- intermetallic Sr₉Ni₂Pd₁₉ (R-3m): r2SCAN meta-GGA (remark: the magnetic order is undecided) max. atomic moment 0.81 Bohr magnetons, μ_0M_s 0.04 T, modulus of the electron spin polarization P(EF) 30 %, lowest energy among non-FM spin configurations, referenced to FM 1 meV per magnetic atom
- hafnium vanadium germanide Hf₆V₂Ge (P1): r2SCAN meta-GGA (remark: the magnetic order is undecided) max. atomic moment 1.46 Bohr magnetons, μ_0M_s 0.02 T, modulus of the electron spin polarization P(EF) 9 %
- hafnium vanadium oxide Hf₃V₂O₈ (P2/m): r2SCAN meta-GGA max. atomic moment 1.94 Bohr magnetons, μ_0M_s 0.00 T, modulus of the electron spin polarization P(EF) 100 %, lowest energy among non-FM spin configurations, referenced to FM -362.9 meV per magnetic atom
- titanium molybdenum rhenium selenide TiMo₄Re₂Se₈ (P-1): r2SCAN meta-GGA max. atomic moment 1.25 Bohr magnetons, μ_0M_s 0.00 T, lowest energy among non-FM spin configurations, referenced to FM -10 meV per magnetic atom